Q: What does PBEsol give for the (110) surface plane of orthorhombic B$_{2}$HfV (Pmn2$_{1}$) (8.2 Å film)?
A: The density of states within about 0.2 eV of the Fermi level is 0.542 states/eV per atom.

Q: What does PET-OMAD-S (machine-learned potential) give for the (10-10) surface of Mg2Sc (P63/mmc) (8.3 Å film)?
A: The surface energy is 0.86 J/m2.

Q: What does PW91 give for Se$_{F}$ in hexagonal FH$_{4}$P (P6$_{3}$mc) (1 in 6) (remark: doubtful: it includes the strain energy of another functional's geometry)?
A: The substitution energy is 4.68 eV.

Task: estimate the PBEsol result for trigonal CoGe$_{2}$Pt$_{4}$Ru$_{2}$Si$_{2}$ (P3m1).
Answer: volume 14.9 Å³/atom

Task: estimate the PBEsol result for the (11$\bar{2}$0) surface plane of rhombohedral CoFeSi$_{4}$ (R$\bar{3}$m) (3.8 Å film) (remark: doubtful).
Answer: surface energy 1.80 J/m2

Task: estimate the PBE result for the (10$\bar{1}$0) surface plane of trigonal CdMnTe$_{2}$ (P$\bar{3}$m1) (14.7 Å film) (remark: not the ground state).
Answer: surface energy 0.27 J/m2

Task: estimate the r²SCAN result for rhombohedral Ga$_{3}$O$_{6}$Sc (R$\bar{3}$) (remark: doubtful: it includes the strain energy of another functional's geometry).
Answer: formation energy -2.44 eV/atom

Task: estimate the LDA result for orthorhombic Ag$_{2}$Mg (Immm).
Answer: volume 16.6 Å³/atom

Task: estimate the PBEsol result for the (010) surface plane of orthorhombic NbO$_{4}$W (Cmmm) (10.6 Å film).
Answer: density of states within about 0.2 eV of the Fermi level 0.479 states/eV per atom

Q: What does PBE give for the (010) surface plane of monoclinic HfO$_{4}$Zr (P2$_{1}$/m) (3.4 Å film)?
A: The electron affinity is 2.79 eV.

Q: What does SevenNet-0 (machine-learned potential) give for TaCrN2 (P-6)?
A: The volume is 10.5 Å³/atom.

Task: estimate the PBEsol result for AlAs.
Answer: mean electronic relative permittivity 9.592, long-wavelength refractive index (mean over directions) 3.097 and birefringence (extraordinary less ordinary index) 0.000
In experiments on AlAs (F-43m), the electronic permittivity is 8.5 and the refractive index is 3.3 (zincblende, wavelength between 540 and 590 nm).